First-principles data

Q: What does PBEsol give for rhombohedral TaBiBa₂O₆ (+1% (0001) biaxial strain)?
A: The E(ε) − E(0) is 2.361 meV per atom and the half-trace of the in-plane stress tensor (compression negative) is 2.396 GPa.

Q: What does MACE-MPA-0+D3(BJ) (machine-learned potential) give for GaB3N2P2 [Imm2] (+0.8% biaxial strain in the (010) plane) (remark: doubtful: it relaxed to a cell whose proportions differ from the given one's by over 8%)?
A: The E(ε) − E(0) is 2.096 meV per atom and the half-trace of the in-plane stress tensor (compression negative) is 3.387 GPa.

Q: What does SevenNet-0 (machine-learned potential) give for MnNaP [P4/nmm] (-0.5% (100) biaxial strain)?
A: The E(ε) − E(0) is 0.210 meV per atom and the half-trace of the in-plane stress tensor (compression negative) is -0.402 GPa.

Task: estimate the PBE result for ZrHf₃O₈ [P4̄m2] (+2% biaxial (100) strain at constant perpendicular cell length).
Answer: E(ε) − E(0) 8.873 meV per atom and half-trace of the in-plane stress tensor (compression negative) 6.332 GPa

Task: estimate the PBE result for Sn3SiO8 [Cmmm] (+3% biaxial strain in the (100) plane, other dimensions held) (remark: doubtful).
Answer: E(ε) − E(0) 29.76 meV per atom

Task: estimate the PET-MAD-S 1.6 (machine-learned potential) result for W3MoO12 [Amm2] (-3% uniaxial strain along [100]).
Answer: E(ε) − E(0) 8.251 meV per atom and applied uniaxial stress (σ > 0 for tension) -6.351 GPa

Q: What does PET-MAD-S 1.6 (machine-learned potential) give for cobalt monoboride (CoB) [Pnma] (-1.6% (001) biaxial strain)?
A: The E(ε) − E(0) is 6.157 meV per atom and the half-trace of the in-plane stress tensor (compression negative) is -8.284 GPa.

Task: estimate the SevenNet-0 (machine-learned potential) result for TiZrBa₂O₆ [P4/mmm] (+2% (001) biaxial strain).
Answer: E(ε) − E(0) 10.51 meV per atom and half-trace of the in-plane stress tensor (compression negative) 5.718 GPa

Task: estimate the PBE result for Rh2O3(II)-type indium oxide (-0.5% (100) biaxial strain).
Answer: E(ε) − E(0) 0.548 meV per atom and half-trace of the in-plane stress tensor (compression negative) -1.152 GPa

Task: estimate the PBE result for TiZr₂SiO₈ [I4̄m2] (+2% biaxial (001) strain at constant perpendicular cell length).
Answer: E(ε) − E(0) 10.76 meV per atom and half-trace of the in-plane stress tensor (compression negative) 7.262 GPa

Task: estimate the MACE-MPA-0 (machine-learned potential) result for RhIr₃ [C2/m] (shear strain of +1.12% between the [100] and [010] directions).
Answer: E(ε) − E(0) 1.031 meV per atom and shearing stress 2.064 GPa

Q: What does PBE give for CdZnO2 [P3m1] (+3% shear strain between [0001] and [1-100])?
A: The E(ε) − E(0) is 0.794 meV per atom and the shearing stress is 0.590 GPa.